First-principles data

| formula | system | method | remark | result |
|---|---|---|---|---|
| hydroxylated anatase TiO2(001), with 4.7 terminal OH per nm² | I atom (in I2Ti; bonded to Ti; accepting an H bond from O; one of 2 alike) of the adsorbed product of the step O-H* + O-TiI3* → (O)2TiI2* + HI (earlier: TiI4 binds at O-H and loses I as HI), coverage 0.78 per nm² | HSE06 ΔSCF on r2SCAN+rVV10 geometries | its lab check passed, but had no case like this; the real surface's full reconstruction is left out; the product may have lower forms | I 3d5/2 binding energy (referenced to the vacuum level of the adsorbate-free surface, calibrated to one measured line) 625.13 eV |
| bare Ir(111) | I atom (bonded to Ti, and to 3 Ir of the surface) of intact adsorbed TiI4, coverage 0.98 per nm² | PBEsol ΔSCF on r2SCAN+rVV10 geometries | its lab check passed, but had no case like this; partly dissociated, with a bond stretched by over 18%; at best metastable, as a reacted form is lower | I 3d5/2 binding energy (referenced to the Fermi level, calibrated to one measured line) 619.89 eV |